{"compound": "β-Si3N4(0001) with 6.0 OH and 6.0 NH per nm²", "system": "surface O atom (bonded to Si, and to Zr of the adsorbate; accepting an H bond from N; 0.1 Å above the adsorbate-free surface's top heavy atom) beside reacted Zr(NEtMe)4 (turned into C12H33N4Zr (with H from the slab, on O)), coverage 0.67 per nm²", "method": "r2SCAN ΔSCF on r2SCAN+rVV10 geometries", "remark": "its lab check passed, but had no case like this; the surface is metastable, as it has a lower form; other products may be lower", "EB(O 1s) (adsorbate-free surface E_vac = 0, calibrated to one experimental line) [eV]": 535.55}
{"compound": "a 4-atom Al cluster on TiN(111), with a full layer of F in the places of the next N", "system": "unreacted with the surface", "method": "RPBE", "remark": "the same calculation in r2SCAN+rVV10 missed its lab check; rests on an intact structure that is metastable against reacting with the surface; an idealized termination", "total energy difference, heaped or upright configuration minus flat-lying configuration [eV]": -0.06}
{"compound": "OH/H-terminated Si(100)-(2×1) (one of each per dimer, all OH on the same side of the dimer row)", "system": "band of the bend of SiH bonded to three Si (4 modes per cell) at the reacting site after the step O-H* + O-MoO2Cl* → (O)2MoO2* + HCl (earlier: MoO2Cl2 binds at O-H and loses Cl as HCl), 1.2 nm² supercell", "method": "DFT (PBEsol)", "remark": "not checked against measurements; the product may have lower forms", "IR intensity per cell from the dynamic dipole normal to the surface [km/mol]": 0.6}
{"compound": "monoclinic HfO2", "space_group": "#14", "system": "Ir substituting for Hf, 0 charge state, S = 1/2, symmetry close to C1", "method": "r2SCAN on HSE06 geometries", "N↑ − N↓ summed over all Hf atoms [electrons]": 0.02, "N↑ − N↓ summed over all Ir atoms [electrons]": 0.71, "N↑ − N↓ summed over all O atoms [electrons]": 0.27}
{"compound": "AlAs (F-43m) with Ge on 3.12% of the Al sites (6.8×10²⁰ cm⁻³)", "system": "periodic array of neutral dopants, at the undoped r2SCAN lattice, no spin-orbit coupling", "method": "TASK on r2SCAN geometries", "remark": "not checked against measurements", "germanium character of the conduction band edge [%]": 4.6, "conduction-band-edge spin splitting ΔEc (minority − majority) [eV]": 0.034}
{"compound": "the fourth intermediate in the aqueous oxidation of the Ge-Si bond of Ge(OH)F2-SiH3 (a cluster model of SiGe) by H2O2", "system": "3 further explicit waters, etchant at 1 mol/L, multistep oxidation; at this point: with the bond broken and nothing in its place", "method": "ωB97M-V/SMD//B3LYP-D4", "intrinsic atomic orbital (IAO) charge on the Ge center [e]": 1.02, "leaving Si atom charge (IAO) [e]": 1.03}
{"compound": "Zn4SeS3", "space_group": "P-43m", "system": "Si on Zn's site, an ordered alloy, with the pure elements as reservoirs", "method": "rev-vdW-DF2 with HSE06 band edges", "remark": "not checked against measurements", "formation energy for EF in the middle of the band gap [eV]": 1.89, "equilibrium charge state for a mid-gap Fermi level [e]": 2}
{"compound": "(001)-stacked superlattice of perovskite-structured BaTiO3 and BaZrO3", "system": "2 and 2 cation planes in turn, stress-free, space group Pnc2, pseudocubic axes a ≤ b", "method": "DFT (PBEsol)", "remark": "the same calculation in PBEsol on the r2SCAN+rVV10 structure missed its lab check", "optical dielectric constant along the a axis": 5.13, "ε∞ along b": 5.13, "c-axis electronic dielectric constant": 5.41}
{"compound": "TaC", "space_group": "#225", "system": "Bi substituting for C, element-rich limits at μi = μi(pure element) or where a vacancy formation energy reaches zero, other compounds neglected", "method": "PBEsol on r2SCAN geometries", "remark": "not checked against measurements; may not be converged with the cell's size", "heat of solution of bulk bismuth at the Ta-rich limit [eV]": 9.76, "heat of solution of bulk bismuth at the C-rich limit [eV]": 10.18}
{"compound": "neighbouring pair of C_S substitutions in the same S sublayer of a free-standing 2H-WS2 monolayer", "method": "HSE06 hybrid DFT", "remark": "a lower bound, as the guest's own compounds aren't counted; not checked against measurements", "E_f(q=0) under W-rich conditions with graphite as the C reference [eV]": 5.13, "E_f(q=0) under S-rich conditions with graphite as the C reference [eV]": 7.87}
{"compound": "amorphous GeO2", "system": "reaction Ge-O + HBr → Ge-Br + H-O of one molecule with one Ge-O bond, at one 1.76 Å bond picked as typical, with the attacked Ge bonded to 4 O, and the leaving O to 2 Ge at an angle of 116° to the bond", "method": "rev-vdW-DF2 on r2SCAN+rVV10 geometries", "remark": "barely checked against measurements; a learned potential made the glass; probably about 0.2 eV too low, to judge by coupled cluster on molecules; the highest of 2 saddles; the attacked bond doesn't fully break", "transition-state energy relative to the gas-phase molecule and pristine glass [eV]": 0.58, "barrier height from the molecule's lowest-energy configuration adjacent to the bond [eV]": 0.50}
{"compound": "SiH2(NEt2)2 adsorbed on fluorinated rutile TiO2(110), with 5.2 terminal F and 5.2 bridging F per nm²", "system": "coverage 0.65 per nm², intact", "method": "RPBE-D3//r2SCAN+rVV10", "remark": "not checked against measurements; its spin isn't that in which it was relaxed; the gap nearly closes, so it's sensitive to the cell and method; depends on the slab's thickness; the surface is metastable, as it has a lower form; at best metastable, as a reacted form is lower in r2SCAN+rVV10", "adsorption energy E_ads (negative = exothermic) [eV]": -1.37}
{"compound": "Ru(0001) (clean surface)", "system": "surface Ru atom (bonded to 9 Ru, and to 2 C of the adsorbate; level with the adsorbate-free surface's top heavy atom; one of 3 alike) beside intact adsorbed NiCp2, adsorbed at a surface density of 0.99 × 10¹⁴ per cm²", "method": "r2SCAN+rVV10", "remark": "partly dissociated, with a bond stretched by over 18%", "min. Ru-Ru bond distance [Å]": 2.58, "largest bond length d(Ru–Ru) [Å]": 2.76, "closest Ru–C contact distance to the adsorbate [Å]": 2.19, "length of the longest ruthenium–carbon bond to the adsorbed species [Å]": 2.55}
{"compound": "amorphous indium gallium oxide with an atomic In:Ga ratio of 1:5", "system": "O atom (bonded to 3 Ga; 2.83 Å from the defect) at interstitial H (charge -1; as H on metal; nearest metals Ga at 1.5 Å, In at 2.3 Å, Ga at 2.3 Å, Ga at 3.5 Å and Ga at 3.5 Å)", "method": "HSE06 on r2SCAN geometries", "remark": "such values missed their lab check; a learned potential made the glass; usually not the lowest form at this charge; includes a lasting rearrangement of the glass", "oxygen-17 quadrupolar coupling C_Q [MHz]": 5.32}
{"compound": "W_Se point defect in suspended monolayer 2H-MoSe2", "method": "r2SCAN+rVV10", "remark": "such values missed their lab check", "E(0/-1) - E_VBM [eV]": 1.23, "E_CBM - E(0/-1) [eV]": 0.34, "ε(0/-1) − E_vac [eV]": -4.35}
{"compound": "one O atom on a suspended h-BN monolayer with an SW defect", "system": "arriving from underneath, at its landing site on the relaxed, face-asymmetric defect", "method": "r2SCAN+rVV10", "remark": "the atom heals the defect", "calculated Γ-point energy gap Eg in a supercell with 72 sheet atoms [eV]": 4.45}
{"compound": "amorphous multicomponent oxide with In, Ga and Zn cations in a mole ratio of 4:1:1", "system": "O atom (neighbours In at 2.03 Å (which has 4 O), Zn at 2.05 Å (5 O), In at 2.09 Å (4 O); 2.8 Å from the defect) at an O vacancy holding one H (charge +1; as H on metal; the missing O was bonded to 4 In; nearest metals In at 2.1 Å, In at 2.3 Å, In at 2.5 Å, In at 2.6 Å and Ga at 3.3 Å)", "method": "LAK ΔSCF on r2SCAN geometries", "remark": "not checked against measurements; a learned potential made the glass; without the cell's charged background, about 0.2 eV higher per unit of positive charge", "O 1s chemical shift in binding energy, referenced to the average of all O sites in the defect-free film [eV]": 0.27}
{"compound": "amorphous multicomponent oxide with In, Ga and Zn cations in a mole ratio of 1:1:4", "system": "Zn atom (bonded to 4 O; 3.32 Å from the defect) at an O vacancy holding one H (charge -1; as H on metal; the missing O was bonded to 1 Ga and 2 Zn; nearest metals Ga at 1.6 Å, Zn at 1.7 Å, Zn at 2.3 Å, Zn at 3.1 Å and Zn at 3.2 Å)", "method": "r2SCAN meta-GGA", "remark": "not checked against measurements; a learned potential made the glass; metals trap two of the electrons, and in HSE06 such forms are almost never as stable as charge +1; without the cell's charged background, about 0.2 eV higher per unit of positive charge; with the core hole its sign may differ", "initial-state Zn 1s core-level binding energy shift relative to the Zn average in the defect-free film [eV]": 0.01, "initial-state ΔBE(Zn 1s) vs. the same atom without the defect [eV]": 0.04}
{"compound": "Si3Ge in the P-4m2 structure with 0.521% substitution of Si by B (1.9×10²⁰ cm⁻³)", "system": "ordered alloy, q = 0 dopants in a periodic supercell, 4 Si first neighbours, undoped-host r2SCAN lattice parameters, -42m site symmetry, scalar-relativistic", "method": "LAK on r2SCAN geometries", "remark": "the same calculation in HSE06 missed its lab check; another form is close in energy, and other methods may prefer it", "calculated band gap change of the undoped host at the same hole concentration in a jellium background [eV]": 0.004, "Drude effective mass of the pure host with as many valence-band holes on a homogeneous negative background [m_e]": 0.329, "unscreened plasmon energy of the undoped host at matched hole density in a homogeneous neutralizing background [eV]": 0.889}
{"compound": "α-quartz SiO2", "system": "Na–Ga defect pair (Na_{i}–Ga_{Si}), charge 0, atom: Na with 6 O at 2.16 to 2.69 Å, part of the defect", "method": "PBEsol ΔSCF on r2SCAN geometries", "remark": "such values missed their lab check, which had only other elements", "Na 1s BE shift referenced to the Na_i defect with charge +1 [eV]": -1.24}
{"compound": "bulk ZnF2", "space_group": "P42/mnm", "system": "etch reaction ZnF2(s) + 2 PMe3(g) → ZnF2(PMe3)2(g)", "method": "r2SCAN+rVV10", "net reaction energy per atom removed [eV]": 0.73}
{"compound": "dissociation of adsorbed CH3CH2OH into adsorbed CH3CH2O and H on (CH3)3CN-precovered Mo(110) (2.9 (CH3)3CN per nm²)", "system": "1.75 nm² surface supercell", "method": "rev-vdW-DF2", "remark": "not checked against measurements", "reaction energy relative to isolated adsorbed species, without coadsorbate interactions [eV]": -1.53}
{"compound": "gas-phase reaction ScH2Br + H2 → ScH3 + HBr", "method": "ωB97X-D3(BJ)", "r(Sc–H) for the bond formed in the first product [Å]": 1.82, "Sc–H Mayer bond order in the first product (new bond)": 0.96, "partial atomic charge (Hirshfeld) on Sc in product 1 [e]": 0.73, "length of the newly formed H–Br bond in the second product [Å]": 1.42, "BO_Mayer(H–Br) of the new bond in product 2": 0.99}
{"compound": "regular As-As bond with added H and OH near the interface of Al2O3 on As-terminated In0.5Ga0.5As(001)", "system": "d = 1.2 Å into In0.5Ga0.5As, interface 1: upper As-term. In0.5Ga0.5As(001)/Al2O3", "method": "r2SCAN meta-GGA", "remark": "one site in one model; a lower structure may be missing; includes a wider rearrangement of the stack; not checked against measurements", "binding energy (positive if bound) relative to a free H atom and a free OH radical (charge 0 before and after) [eV]": 6.59, "binding energy (positive if bound) relative to a free H atom and a free OH radical (Fermi level at the VBM of In0.5Ga0.5As) [eV]": 6.59, "binding energy (positive if bound) relative to a free H atom and a free OH radical (Fermi level at mid-gap of In0.5Ga0.5As) [eV]": 6.59, "binding energy (positive if bound) relative to a free H atom and a free OH radical (Fermi level at the CBM of In0.5Ga0.5As) [eV]": 6.59}
{"compound": "reaction Zr(CH3)(Cp)* → Zr(Cp)* + CH3* on Al-terminated D023-ZrAl3(110)", "method": "harmonic transition-state theory on optB88-vdW//rev-vdW-DF2", "remark": "the same calculation in rev-vdW-DF2 missed its lab check on barriers", "base-10 logarithm of the forward reaction rate constant in s⁻¹ at 200 °C": 8.8, "base-10 logarithm of the forward reaction rate constant in s⁻¹ at 300 °C": 9.6, "base-10 logarithm of the forward reaction rate constant in s⁻¹ at 400 °C": 10.2, "log10 of the site-normalized backward rate constant in s⁻¹ at unit coverages, 300 °C": 7.2}
{"compound": "complexation reaction [Hg(H2O)6]²⁺ + Br⁻ → [HgBr(H2O)4]⁺ + 2 H2O in water", "method": "PBE0-D3(BJ)/SMD//B3LYP-D4 with no outer waters", "remark": "the same calculation in ωB97M-V/SMD missed its lab check; the method's mean absolute error on like measurements is 10.0 log units", "log10 of the stability constant at 25 °C": 20.2}
{"compound": "Pt(MeCp)Me3 adsorbed on bare GaN(10-10)", "system": "coverage 1.01 per nm², reacted: split into PtC8H13 (on Ga and N) and CH3 (on Ga), 4 Pt-C bonds opened", "method": "HSE06-D3//r2SCAN+rVV10", "remark": "not checked against measurements; other products may be lower", "energy change on reactive adsorption of the gas-phase molecule (negative if exothermic) [eV]": -2.98}
{"compound": "PtCl2(CO)2* on Si-terminated PtSi(011) (b < a < c) at a preadsorbed H coverage of 2.5 nm⁻²", "system": "1.58 nm² surface supercell", "method": "rev-vdW-DF2", "remark": "a pose with a barely broken bond is lower; an adsorbed state may be short-lived; it may split as it lands", "maximum Pt–Cl bond distance in the adsorbate [Å]": 2.63}
{"compound": "clean Au(111) surface with adsorbed methanol", "system": "coverage 0.86 × 10¹⁴ cm⁻², molecular state", "method": "rev-vdW-DF2", "remark": "the same calculation in r2SCAN+rVV10 missed its lab check; the real surface's reconstruction is left out", "adsorption energy E_ads (negative = exothermic) [eV]": -0.36}
{"compound": "4H-SiC(000-1) terminated by one H per top-layer C atom, after adsorption of 4.1 H nm⁻²", "system": "removal of one surface atom as SiH4(g), surface unit cell of 0.98 nm²", "method": "HSE06//r2SCAN+rVV10", "remark": "not checked against measurements; a rebuilt layer, which a real surface needn't reach; an upper bound; on the hexagonally stacked one of this polytype's two terraces", "removal energy at the easiest site found, with any ligands taken from the surface [eV]": 5.61}
{"compound": "amorphous gallium zinc oxide with an atomic Ga:Zn ratio of 5:1", "system": "Zn atom (bonded to 4 O; 3.97 Å from the defect) at interstitial H (charge +1; as a hydroxyl; nearest metals Ga at 2.4 Å, Ga at 2.4 Å, Ga at 2.6 Å, Zn at 2.7 Å and Zn at 3.1 Å)", "method": "r2SCAN meta-GGA", "remark": "not checked against measurements; a learned potential made the glass; without the cell's charged background, about 0.2 eV higher per unit of positive charge; with the core hole its sign may differ", "initial-state Zn 1s core-level binding energy shift relative to the Zn average in the defect-free film [eV]": -0.02, "initial-state ΔBE(Zn 1s) vs. the same atom without the defect [eV]": -0.09}
{"compound": "amorphous In-Ga-Zn oxide (In:Ga:Zn = 1:2:1)", "system": "O atom (bonded to 2 Ga and 1 Zn; 3.90 Å from the defect) at an O vacancy (charge 0; the missing O was bonded to 2 In, 1 Ga and 1 Zn; nearest metals Zn at 1.7 Å, In at 2.1 Å, In at 2.1 Å, Ga at 2.5 Å and In at 3.3 Å)", "method": "LAK on r2SCAN geometries", "remark": "such values missed their lab check; a learned potential made the glass", "oxygen-17 quadrupolar coupling C_Q [MHz]": 4.56}